A Cl atom (in Cl3Mo; bonded to Mo; accepting an H bond from O; one of 3 alike) of the adsorbed product of the step O-H* + O-MoCl4* → (O)2MoCl3* + HCl (earlier: MoCl5 binds at O-H and loses Cl as HCl) on amorphous SiO2 with 4.1 OH per nm² (coverage 0.69 per nm²) was studied in r²SCAN ΔSCF on r²SCAN+rVV10 geometries (remark: not checked against measurements; one small patch, and a learned potential made the glass; the surface is metastable, as it has a lower form; the product may have lower forms), where its core-level Cl 2p3/2 binding-energy shift (relative to Cl bonded to H in gaseous HCl) equals -2.50 eV, its initial-state part of the Cl 2p3/2 shift (relative to Cl bonded to H in gaseous HCl) equals 0.03 eV and its final-state (screening) part of the Cl 2p3/2 shift (relative to Cl bonded to H in gaseous HCl) equals -2.53 eV. Within r²SCAN molecular dynamics, the recoil ejection of Mo from the surface of initially clean Mo(110) surface with N at a coverage of 1.2 × 10¹⁴ cm⁻² (kick along the outward normal to the Mo atom, which has 10 Mo-Mo and 1 Mo-N bonds to the surface and lies 1.10 Å below the highest atom, 0.84 nm² cell at 0 K) (remark: not checked against measurements) is found to have an outward kinetic energy left to the Mo once it has escaped (estimated after a recoil of 9.643 eV) of 0.23 eV and an outward kinetic energy left to the Mo once it has escaped (estimated after a recoil of 10.32 eV) of 1.23 eV. A Na dopant on a W site in tungsten mononitride [Pm3̄m, no. 221] was studied in r2SCAN (remark: not checked against measurements), where its solution energy (against bulk Na and bulk W) equals 3.48 eV. gaseous ZnCl(OAc) (name: (acetato)chlorozinc) was studied in binary-encounter-Bethe (BEB) theory on Hartree-Fock orbitals with an ωB97M-V threshold (remark: not checked against measurements), where its total electron-impact ionization cross section at 12 eV equals 0.107 Å² and its total electron-impact ionization cross section at 15 eV equals 1.02 Å². Within r²SCAN ΔSCF, the Ga–Si complex (Ga(Ge)–Si(Ge)) in argutite (germanium(IV) oxide) (charge -1, atom: O with 1 Si at 1.75 Å, 1 Ge at 1.87 Å and 1 Ga at 1.95 Å, 1.8 Å from the defect) (remark: such values missed their lab check) is found to have a core-level O 1s binding-energy shift (relative to the perfect crystal) of -0.70 eV, an initial-state part of the O 1s shift (relative to the perfect crystal) of -0.95 eV and a final-state (screening) part of the O 1s shift (relative to the perfect crystal) of 0.25 eV. Within transition-state theory on ωB97M-V//r²SCAN+rVV10, the reaction O-Sn(NMe2)3* + H2O → O-Sn(NMe2)2(OH)* + HNMe2 (co-reactant's ligand exchange; following O-H* + Sn(NMe2)4 → O-Sn(NMe2)3* + HNMe2; the grafted Sn is bonded to two O of the surface) on hydroxylated monoclinic HfO2(-111), with 2.3 terminal OH and 2.3 bridging OH per nm² (1.31 nm² cell) (remark: r2SCAN+rVV10 missed its lab check on barriers; a higher saddle may lie on the way; the barrier may be largely the molecule's release from another site) is found to have a log10 of the rate of crossing the barrier in s⁻¹ (from the gas at 1 Torr, per free site, 300 °C) of 1.8, a log10 of the rate of crossing the barrier in s⁻¹ (from the gas at 1 Torr, per free site, 400 °C) of 1.9, a log10 of the rate constant of crossing the barrier in s⁻¹ (from the adsorbed state, 100 °C) of -4.5, a log10 of the rate constant of crossing the barrier in s⁻¹ (from the adsorbed state, 200 °C) of -0.7, a log10 of the rate constant of crossing the barrier in s⁻¹ (from the adsorbed state, 300 °C) of 1.9 and a log10 of the rate constant of crossing the barrier in s⁻¹ (from the adsorbed state, 400 °C) of 3.6. a perovskite SrZrO₃ supercell of 8 formula units with 1 O replaced by N and another 1 by F (lowest arrangement found, stress-free, space group P1, pseudocubic axes a ≤ b ≤ c, single domain at 0 K and fixed strain) was studied in r²SCAN+rVV10 with PBEsol's Born charges and ε∞ (remark: not checked against measurements; the cell is polar, so this may be a frozen ferroelectric's response), where its permittivity between fields of ±1 MV/cm (along a) equals 32.8, its polarization induced by 1 MV/cm (along a) equals 2.81 μC/cm² and its energy density stored at 1 MV/cm (along a) equals 1.40 J/cm³. Within PBEsol ΔSCF on r²SCAN+rVV10 geometries, a surface N atom (bonded to 3 Ti, and to Si of the adsorbate; 0.1 Å above the adsorbate-free surface's top heavy atom) beside the adsorbed product of the step N-H* + SiH(NMe2)3 → N-SiH(NMe2)2* + HNMe2 on NH-terminated TiN(111) (1 ML of NH on the sites of the next N layer) (coverage 1.08 per nm²) (remark: its lab check passed, but had no case like this; an idealized termination; the product may have lower forms) is found to have a core-level N 1s binding energy (from the Fermi level, calibrated to one measured line) of 396.61 eV and a core-level N 1s binding-energy shift (relative to the substrate's own line) of -0.82 eV. The band of the skeletal bend at C bonded to Co, Ir and O (mixed with the Ir-C stretch of C bonded to Co, Ir and O; skeletal bend at Co bonded to six C and three Ir; the highest in wavenumber of 3 such; one mode per cell) at the reacting site after the step CoCp(CO)2 → Co(C5H5)(CO)* + CO* on bare Ir(111) surface (1.0 nm² cell) was studied in PBEsol (remark: such values missed their lab check in r2SCAN+rVV10; the product may have lower forms), where its harmonic wavenumber equals 523 cm-1. the reaction Ru(PhEt)(chd)* → Ru(cyclo[C(CH2CH2)CHCHCHCHCH])(chd)* + H* on Ru(10-15) precovered with 11.8 H per nm² (1.69 nm² cell, PhEt: ethylbenzene, chd: 1,3-cyclohexadiene) was studied in harmonic transition-state theory on RPBE//rev-vdW-DF2 (remark: any barrier to entering the layer is left out; may be too fast, as any rise to the separated fragments isn't counted), where its log10 of the reaction probability per collision from the gas (300 °C, if the layer doesn't block it) equals -12.6. Within r2SCAN, an O atom (bonded to 2 In and 2 Zn; 2.29 Å from the defect) at an O vacancy (charge +2; the missing O was bonded to 4 Zn; nearest metals Zn at 2.3 Å, Zn at 2.4 Å, Zn at 2.4 Å, Zn at 3.3 Å and Zn at 3.4 Å) in glassy InGaZnO₄ (remark: not checked against measurements; a learned potential made the glass; without the cell's charged background, about 0.2 eV higher per unit of positive charge; with the core hole its sign may differ) is found to have an initial-state O 1s binding-energy shift (relative to its element's mean in the defect-free film) of 0.29 eV and an initial-state O 1s binding-energy shift (relative to the same atom without the defect) of 0.67 eV. Within r²SCAN on HSE06 geometries, Ag on Si's site in 3C-SiC [F-43m] (3C polytype, charge -2, spin 1/2, about C3v symmetry, nucleus: C with 4 Si at 1.87 to 1.90 Å, 6.4 Å from the atom with the most spin, mean of 3 alike) is found to have a net spin on the atom (in its Voronoi cell) of 0.014 electrons. Within r²SCAN on HSE06 geometries, the F–Y complex (F(O)–Y(Al)) in alpha-aluminum(III) oxide [R3̄c, no. 167] (charge 0, spin 1/2, about C1 symmetry, nucleus: Al with 5 O at 1.78 to 2.11 Å, 2.73 Å from the atom with the most spin) (remark: this charge is never the stable one) is found to have a quadrupole coupling eQVzz/h of ²⁷Al of -13.2 MHz and a net spin on the atom (in its Voronoi cell) of 0.300 electrons. Within HSE06-D3(BJ)//r²SCAN+rVV10, the reaction O-H* + InMe3 → O-InMe2* + CH4 (first ligand exchange) on hydroxylated m-ZrO₂ ((1̄11)) with surface densities of 2.3 terminal OH, 2.3 bridging OH and 2.3 H₂O per nm² (1.33 nm² cell) (remark: not checked against measurements) is found to have a reaction energy (from the separated reactants to the separated products) of -2.23 eV, a reaction energy (from the separated reactants to the adsorbed products, before desorption) of -2.47 eV and a desorption energy of the gaseous product of 0.23 eV. A Si dopant on an O site in zinc monoxide was studied in DD-RSH-CAM (remark: an unsure finite-size correction; the host's gap may be too wide), where its transition level above valence band (+6/+4) equals 1.58 eV and its transition level below conduction band (+6/+4) equals 2.37 eV. an extra Cl atom in amorphous W36Si14N50 (in one cell, at the most stable site, with nearby atoms Si 2.12, W 2.53, W 3.14 Å away, without zero-point energy) was studied in PBEsol on rescaled r²SCAN geometries (remark: not checked against measurements; a site's energy may be too low, if the glass itself settled; a cell of the glass isn't fully settled; a most stable site has a host atom moved to another place, and a lower one may have been missed; a learned potential made the glass), where its solution energy at the most stable site (per atom, from Cl2 gas) equals -0.90 eV. An Ag dopant on a Dy site in dysprosium sesquioxide [Ia3̄, no. 206] (on the 8a site with 6 O neighbours at a mean 2.28 Å) was studied in DD-RSH-CAM, where its zero phonon line (electron capture at charge -1) equals 3.43 eV, its relaxation energy (electron capture at charge -1) equals 1.46 eV, its mean phonon energy (electron capture at charge -1) equals 57 meV, its lower bound on the Huang Rhys factor (electron capture at charge -1) equals 25.7, its classical barrier to nonradiative capture (electron capture at charge -1) equals 0.67 eV and its emission peak if radiative (electron capture at charge -1) equals 1.98 eV. C on N's site next to a vacancy of N in BN [F-43m] (charge +1, spin 1/2, about Cs symmetry, nucleus: B with 3 N at 1.57 Å and 1 C at 1.62 Å, 5.28 Å from the atom with the most spin) was studied in HSE06 (remark: in a test radical the isotropic part was over 25% off the all-electron value), where its isotropic ¹¹B hyperfine coupling a equals 11.7 MHz and its axial ¹¹B hyperfine coupling b (A∥ = a + 2b) equals 1.79 MHz. The band of the rock of CH3 bonded to Al (mixed with the Al-C stretch of CH3 bonded to Al; 2 modes per cell) at the reacting site before the step Cl* + AlMe2* → AlMe2Cl (earlier: AlMe2Cl monomer dissociates at its bond to Cl) on bare Rh(111) surface (1.0 nm² cell) was studied in rev-vdW-DF2 (remark: not checked against measurements), where its infrared intensity (per cell, field normal to the surface) equals 9.7 km/mol. Within DD-r²SCAN, the N–N complex (N(O)–N(O)) in ordered Hf₀.₅Zr₀.₅O₂ [Pc, no. 7] (an ordered alloy, in its lowest form at each charge) (remark: the supercell may bias an open shell's anisotropy; not checked against measurements) is found to have a lowest principal value of the elastic dipole (positive if it expands the crystal) (charge +1, Fermi level at the valence band top) of 1.8 eV, a middle principal value of the elastic dipole (positive if it expands the crystal) (charge +1, Fermi level at the valence band top) of 7.8 eV and a highest principal value of the elastic dipole (positive if it expands the crystal) (charge +1, Fermi level at the valence band top) of 14.7 eV. An N atom (bonded to 3 H, and to Ga of the surface) of intact adsorbed NH3 on bare GaAs(110) surface (coverage 0.74 per nm²) was studied in r²SCAN ΔSCF on r²SCAN+rVV10 geometries (remark: its lab check passed, but had no case like this), where its core-level N 1s binding energy (from the vacuum level of the adsorbate-free surface, calibrated to one measured line) equals 405.40 eV. Within RPBE on rescaled rev-vdW-DF2 geometries, outward diffusion of O at the Ni/Si-terminated NiSi(010) surface (axes b < a < c, the most weakly bound atom of an adsorbed layer of 5.2 O atoms/nm² (3 per cell), with the others left on the surface, from its most stable site 2.15 to 4.3 Å deep to that up to 2.15 Å deep) (remark: not checked against measurements; metastable, as a structure with a displaced host atom lies lower; a whole plane shifted sideways, so it may depend on the slab's size; the saddle leads to a state with a displaced host atom; not the effective barrier, as the route passes a lower minimum that would trap the atom) is found to have an energy of the saddle point relative to the starting site (without zero-point energy) of 0.47 eV. The Hf–O complex (Hf(Al)–O(N)) in aluminium nitride (charge -1, spin 1/2, about Cs symmetry, nucleus: N with 4 Al at 1.87 to 1.94 Å, 4.12 Å from the atom with the most spin, mean of 2 alike) was studied in DD-PBE0 on HSE06 geometries, where its isotropic ¹⁴N hyperfine coupling a equals 6.21 MHz, its axial ¹⁴N hyperfine coupling b (A∥ = a + 2b) equals 0.81 MHz, its quadrupole coupling eQVzz/h of ¹⁴N equals -0.27 MHz and its net spin on the atom (in its Voronoi cell) equals 0.016 electrons. A Ga atom (bonded to 4 O; 2.93 Å from the defect) at interstitial H (charge -1; as H on metal; nearest metals Zn at 1.6 Å, Zn at 2.0 Å, Zn at 2.4 Å, Ga at 2.5 Å and Ga at 2.9 Å) in amorphous Ga-Zn-O with Ga:Zn = 1:2 was studied in HSE06 on r²SCAN geometries (remark: such values missed their lab check; a learned potential made the glass; usually not the lowest form at this charge; includes a lasting rearrangement of the glass), where its quadrupole coupling C_Q of ⁷¹Ga equals 16.0 MHz. Within PBEsol on HSE06 geometries, the Cl–Mg complex (Cl(O)–Mg(Ga)) in β-gallium sesquioxide (charge +1, spin 1/2, on the O site with 3 Ga at a mean 1.91 Å and the Ga site with 6 O at a mean 2.00 Å, about C1 symmetry, nucleus: Cl with 2 Ga at 2.24 to 2.40 Å and 1 Mg at 2.40 Å, part of the defect, 3.14 Å from the atom with the most spin) is found to have a quadrupole coupling eQVzz/h of ³⁵Cl of -19.3 MHz and a net spin on the atom (in its Voronoi cell) of 0.004 electrons. single Fe atom on suspended graphene with a hexavacancy (one C6 ring missing) whose 6 rim atoms are each saturated with one H was studied in r²SCAN+rVV10 (remark: not checked against measurements; the top is a crossing of two electronic states; assumes that the spin changes freely), where its barrier to pass through the sheet from where it lands equals 1.01 eV. Within r²SCAN with HSE06 band edges, Be on Mg's site in MgZn3Se4 [P-43m] (an ordered alloy) is found to have an only stable charge of 0.00 e. The band of the N-H stretch of hydrogen-bonded NH bonded to two Si (one mode per cell) at the reacting site after the step N-H* + Si(nPr)(OMe)3 → N-Si(nPr)(OMe)2* + MeOH on β-Si3N4(0001) with 6.0 NH2 and 6.0 NH per nm² (1.5 nm² cell) was studied in PBEsol (remark: not checked against measurements; the product may have lower forms), where its infrared intensity (per cell, field normal to the surface) equals 72 km/mol. A Ge dopant on a Zn site in zinc telluride (net spin 1 μB at charge +1 and 0 μB at charge 0) was studied in DD-r²SCAN, where its transition level above valence band (+1/0) equals 0.93 eV and its transition level below conduction band (+1/0) equals 1.56 eV. SnO2 (P42/mnm) with Mn on 4.17% of the Sn sites (1.1×10²¹ cm⁻³) (periodic array of neutral dopants, at the undoped r2SCAN lattice, no spin-orbit coupling) was studied in TASK on r²SCAN geometries (remark: not checked against measurements), where its magnetic moment per dopant equals 3 μB, its magnetic moment on Mn equals 3.20 μB and its magnetic moment on Mn's neighbors equals -0.31 μB. An O atom (bonded to 3 In; 4.00 Å from the defect) at interstitial H (charge -1; as a hydroxyl; nearest metals In at 2.4 Å, In at 2.5 Å, In at 2.5 Å, In at 2.9 Å and Ga at 3.2 Å) in amorphous In-Ga oxide (In:Ga = 2:1) was studied in LAK on r²SCAN geometries (remark: such values missed their lab check; a learned potential made the glass; it may ionize in a larger cell; metals trap two of the electrons, and in HSE06 such forms are almost never as stable as charge +1; includes a lasting rearrangement of the glass), where its quadrupole coupling C_Q of ¹⁷O equals 5.92 MHz. Si-C bond cleavage of the SiF₃-CH₂OH cluster by the OH⁻ anion in aqueous solution (pristine or plasma-exposed low-k film model) (3 further explicit waters, etchant at 1 mol/L, associative path) was studied in ωB97M-V/SMD//B3LYP-D4 (remark: this method missed its lab check; the change with temperature is unreliable), where its Gibbs energy barrier at 80 °C (largest rise from the reactants or any minimum reached first) equals 139.7 kJ/mol and its log10 of the Eyring rate per bond in s⁻¹ (80 °C, 1 mol/L of etchant) equals -7.8.